amorphous InGaZnO4 of low density (5.53 g/cm³), O atom (bonded to 2 In, 1 Ga and 1 Zn at 1.90 to 2.25 Å), defect-free, quenched sample 7 | LAK on r2SCAN geometries (remark: such values missed their lab check; a learned potential made the glass) | ¹⁷O quadrupolar coupling constant C_Q: -2.56 MHz